F on C's site in 3C-SiC in F-43m (in its lowest form at each charge) was studied in DFT-r2SCAN (remark: not checked against measurements), where its lowest principal value of the elastic dipole tensor for q = +2, EF = E_VBM (positive = expansive) equals 7.5 eV, its intermediate principal value of the elastic dipole tensor (positive = expansive) for charge state +2, Fermi level at the VBM equals 7.8 eV and its highest principal component of the elastic dipole tensor, P_max (charge state +2, Fermi level at the valence band maximum, positive for expansion of the host) equals 7.8 eV.